Computed values

Within HSE06 hybrid DFT, CrMgO4(001) surface (space group C2/m, #12) (2 O termination above Mg, from the bulk band edges) is found to have an ionisation energy of 8.45 eV.

The (110) surface of clinopyroxene ZnSiO3 (space group C2/c) (ending in O over Zn, from the bulk band edges) was studied in r2SCAN meta-GGA, where its ionisation energy equals 8.31 eV.

Within r2SCAN meta-GGA, the (100) surface of half-Heusler TiRhSb (space group F-43m) (ending in half a plane of Rh over TiSb, from the bulk band edges) is found to have an ionisation energy of 4.36 eV.

AlMgON(100) surface (space group Pca21, #29) (MgAlN termination above O, from the bulk band edges) was studied in r2SCAN meta-GGA, where its ionisation energy equals 5.44 eV.

Within HSE06 hybrid DFT, the (011) surface of BaP10 (space group Cmc21) (ending in 2 P over 2 P and Ba, from the bulk band edges) is found to have an ionisation energy of 5.19 eV.

Within HSE06 hybrid DFT, Mo2Ca3O7(110) surface (space group Cc, #9) (O (out of CaO) termination above Ca (out of CaO) and MoO2, from the bulk band edges) is found to have an ionisation energy of 3.88 eV.

Within r2SCAN+U+rVV10, VOCl(001) surface (space group Pmmn, #59) (Cl termination above V, from the bulk band edges) is found to have an ionisation energy of 6.65 eV.

Within r2SCAN meta-GGA, ZnSe2O5(010) surface (space group Pbcn, #60) (ZnO3 termination above 2 Se, from the bulk band edges) is found to have an ionisation energy of 7.29 eV.

The (101) surface of Sr2Fe2OSe2F2 (space group I4/mmm) (ending in Sr over F, from the bulk band edges) was studied in r2SCAN meta-GGA, where its ionisation energy equals 2.58 eV.

Within r2SCAN meta-GGA, the (211) surface of YMoB4 (space group Pbam) (ending in YMoB4 over YMoB4, from the bulk band edges) is found to have an ionisation energy of 4.17 eV.

CoSr2F6(001) surface (space group P21/c, #14) (F termination above Sr2F2, from the bulk band edges) was studied in r2SCAN+U, where its ionisation energy equals 6.68 eV.

The (100) surface of Ag3TaTe2Se2 (space group Cmm2) (ending in Te over half a plane of Ag and AgTaSe2, from the bulk band edges) was studied in r2SCAN+rVV10, where its ionisation energy equals 5.70 eV.

Within r2SCAN meta-GGA, the (20-1) surface of BaCF (space group C2/m) (ending in F over C, from the bulk band edges) is found to have an ionisation energy of 5.27 eV.

PbS3(102) surface (space group P21/m, #11) (Pb (out of PbS) termination above S (out of PbS) and S, from the bulk band edges) was studied in HSE06 hybrid DFT, where its ionisation energy equals 4.60 eV.

Within r2SCAN+rVV10, ordered GeTe0.5Se0.5(100) surface (space group Pmc21, #26) (GeSe termination above GeTe, from the bulk band edges) is found to have an ionisation energy of 4.76 eV.

Within HSE06 hybrid DFT, the (112) surface of Zr2Pt2GaBi (space group I-42d) (ending in GaBi over Pt, from the bulk band edges) is found to have an ionisation energy of 5.17 eV.

rhombohedral ZrCoF6(10-14) surface (space group R-3, #148) (a half layer of F termination above a half layer of F and CoZrF2, from the bulk band edges) was studied in r2SCAN+U, where its ionisation energy equals 8.39 eV.

Within r2SCAN meta-GGA, MgAgF3(01-12) surface (space group R-3c, #167) (F termination above Mg, from the bulk band edges) is found to have an ionisation energy of 6.36 eV.

thortveitite-type Ca2As2O7(110) surface (2 O termination above Ca, from the bulk band edges) was studied in HSE06 hybrid DFT, where its ionisation energy equals 7.70 eV.

The (110) surface of AgAlSeS (space group Cc) (ending in Ag over Se and Ag, from the bulk band edges) was studied in r2SCAN meta-GGA, where its ionisation energy equals 5.85 eV.

Within HSE06 hybrid DFT, ordered Mg0.5Hg0.5SnAs2(001) surface (space group I-4, #82) (a half layer of As termination above HgSn, from the bulk band edges) is found to have an ionisation energy of 5.19 eV.

PuRb2Cl5(100) surface (space group Pnma, #62) (Cl termination above Cl and 2 Rb, from the bulk band edges) was studied in HSE06 hybrid DFT, where its ionisation energy equals 6.04 eV.

Within HSE06 hybrid DFT, the (103) surface of Sr2Cu3O4Cl2 (space group I4/mmm) (ending in O2Cl over Sr, from the bulk band edges) is found to have an ionisation energy of 5.55 eV.

Within r2SCAN meta-GGA, the (100) surface of Ba2Sc2O5 (space group Pbam) (ending in O over BaSc and O, from the bulk band edges) is found to have an ionisation energy of 4.18 eV.

Within r2SCAN meta-GGA, InBiO3(11-1) surface (space group C2/c, #15) (O termination above BiO, from the bulk band edges) is found to have an ionisation energy of 6.97 eV.

Within HSE06 hybrid DFT, ZnBa2TeO6(100) surface (space group Fm-3m, #225) (a half layer of Ba termination above O, from the bulk band edges) is found to have an ionisation energy of 5.03 eV.

Within r2SCAN+rVV10, HfCu4Te4(112) surface (space group I-42m, #121) (Hf termination above Te, from the bulk band edges) is found to have an ionisation energy of 3.83 eV.

The (110) surface of BeCdSn2As4 (space group I-42m) (ending in half a plane of As over 2 Sn, from the bulk band edges) was studied in HSE06 hybrid DFT, where its ionisation energy equals 4.89 eV.

Within r2SCAN meta-GGA, the (010) surface of Y3AlO6 (space group Cmc21) (ending in 2 O over O, from the bulk band edges) is found to have an ionisation energy of 7.21 eV.

The (010) surface of Ru2Ge3 (space group Pbcn) (ending in 2 Ge over 2 Ru, from the bulk band edges) was studied in HSE06 hybrid DFT, where its ionisation energy equals 4.08 eV.

Within HSE06 hybrid DFT, BaF3(001) surface (space group Pmmn, #59) (2 F termination above Ba, from the bulk band edges) is found to have an ionisation energy of 9.77 eV.

Within HSE06 hybrid DFT, MoAgF6(010) surface (space group P-1, #2) (F termination above 2 F, from the bulk band edges) is found to have an ionisation energy of 7.43 eV.